Calculated properties

Task: estimate the MACE-MPA-0 (machine-learned potential) result for neutral In on the Sb site (site 1 of 2) in In3PSb2 (space group No. 156) (24-atom supercell, referenced to the pure elements).
Answer: E_f 0.94 eV

Task: estimate the DFT (PBEsol) result for a neutral Al vacancy in In2AlSb3 (space group P3m1) (24-atom cell, from the pure elements) (remark: doubtful).
Answer: E_f 1.99 eV

Task: estimate the DFT-LDA result for the neutral S self-interstitial in ScNbS2Se2 (space group No. 156) (24-atom supercell, referenced to the pure elements) (remark: doubtful: it includes the strain energy of another functional's geometry).
Answer: E_f -1.27 eV

Task: estimate the DFT (PBEsol) result for neutral As on the In site in a sheet of LuInAsCl (36-atom supercell, referenced to the pure elements).
Answer: E_f 1.26 eV

Task: estimate the PBE+D3 result for neutral P on the Si site in Si3P4 (space group No. 220) (in the silicon-rich limit, using a cell of 28 atoms) (remark: doubtful: it includes the strain energy of another functional's geometry).
Answer: E_f 0.63 eV

Q: What does WC give for a neutral P vacancy defect (site 4 of 4) in Al3P2As (space group No. 1) (24-atom supercell, referenced to the pure elements) (remark: doubtful: it includes the strain energy of another functional's geometry)?
A: The E_f is 4.11 eV.

Task: estimate the r²SCAN+rVV10 result for a neutral Si vacancy defect (site 4 of 4) in GeSi4C (space group No. 156) (24-atom supercell, referenced to the pure elements) (remark: doubtful: it includes the strain energy of another functional's geometry).
Answer: E_f 1.81 eV

Q: What does DFT (PBEsol) give for a neutral Li interstitial defect in NbWTe4 (space group No. 187) (24-atom supercell, referenced to the pure elements) (remark: doubtful: it includes the strain energy of another functional's geometry)?
A: The E_f is -0.83 eV.

Task: estimate the PET-OMat-S (machine-learned potential) result for neutral Nb on the W site in NbWS2Se2 (space group No. 156) (24-atom supercell, referenced to the pure elements) (remark: doubtful: it includes the strain energy of another functional's geometry).
Answer: E_f -0.98 eV

Task: estimate the DFT-LDA result for a neutral N vacancy defect in rock-salt scandium(III) nitride (space group No. 225) (in the scandium-rich limit, using a cell of 32 atoms) (remark: doubtful: it includes the strain energy of another functional's geometry).
Answer: E_f -0.70 eV

Q: What does r2SCAN meta-GGA give for the neutral Zr self-interstitial in C16 Zr2Fe (in the zirconium-rich limit, using a cell of 24 atoms)?
A: The E_f is 3.57 eV.

Task: estimate the DFT (PBE) result for a neutral Ga vacancy defect (site 1 of 2) in monoclinic digallium trisulfide (in the gallium-rich limit, using a cell of 30 atoms).
Answer: E_f 3.69 eV

Q: What does r²SCAN+rVV10 give for a neutral P vacancy defect in TaNbAsP (space group No. 44) (36-atom supercell, referenced to the pure elements)?
A: The E_f is 4.78 eV.

Task: estimate the DFT (PBE) result for a neutral O vacancy defect in Ba2LaTaO6 (space group No. 148) (40-atom supercell, referenced to the pure elements) (remark: doubtful: it includes the strain energy of another functional's geometry).
Answer: E_f 6.33 eV

Q: What does DFT (PBE) give for a neutral As vacancy defect (site 2 of 3) in Be2Si2As3P (space group No. 6) (32-atom supercell, referenced to the pure elements) (remark: doubtful: it includes the strain energy of another functional's geometry)?
A: The E_f is 2.19 eV.

Task: estimate the DFT (PBE) result for neutral Zn on the P site in chalcopyrite zinc germanium diphosphide (32-atom supercell, referenced to the pure elements).
Answer: E_f 1.83 eV